Computed values

| formula | symmetry | case | theory | energy relative to the P1 order with 40% unlike pairs [meV/atom] |
|---|---|---|---|---|
| Co4Ni2Pd5Pt | P1, No. 1 | P1 configuration, 25% heteroatomic pairs | EAM (force field) | -11.61 |